At the DFT-r2SCAN level, rock-salt CsF in Fm-3m shows an E_form of -2.9 eV per atom. In the lab, it shows a formation enthalpy of -553.5 kJ/mol (cubic, 298 K).

At the r²SCAN+rVV10 level, sulvanite-type Cu3TaS4 shows a total (electronic + ionic) dielectric constant of 6.

According to r²SCAN+rVV10, tetragonal CaN2 (calcium nitride) in I4/mmm has a ρ of 3.02 g/cc.

At the r²SCAN+rVV10 level, BiHgSbS4 in Cm shows a volume per atom of 26 Å³ per atom.

According to r²SCAN, of the electrons alone, at long wavelengths, orthorhombic Cs2NaGaP2 (cesium sodium gallium phosphide) in Ibam has a Δn of 0.366 and an index of refraction of 2.477.

At the DFT-r2SCAN level, Mg3In3N2 in P-3m1 shows a volume per atom of 18 Å³ per atom.

At the r²SCAN+rVV10 level, tetragonal AcPbBi2 intermetallic in P4/mmm shows a volume per atom of 32 Å³ per atom.

According to DFT-r2SCAN, cubic LuRu intermetallic in Pm-3m has a ρ of 12.53 g/cc, a cohesion energy of 5.72 eV per atom and a N(E_F) of 0.806 per eV per atom.

At the r²SCAN+rVV10 level, orthorhombic MgMoTeO6 in P21212 (remark: without LO-TO splitting) shows a highest Γ-point phonon frequency of 979 cm⁻¹.

According to r²SCAN+rVV10, NaLi2NbSe4 in P-1 has a computed VBM–CBM gap of 1.6 eV.

At the DFT-r2SCAN level, orthorhombic KF (potassium fluoride) in Cmcm shows a ρ of 2.77 g/cc and a cohesion energy of 3.74 eV per atom. As measured, KF (Fm-3m) has a cohesive energy of 174 kcal/mol (total bonding energy per mole of formula units). As measured, KF (cubic, Fm-3m) has a density of 2.48 g/cm³ (298 K).

At the r²SCAN+rVV10 level, orthorhombic Rb2NaAlBi2 intermetallic in Ibam shows a volume per atom of 36 Å³ per atom.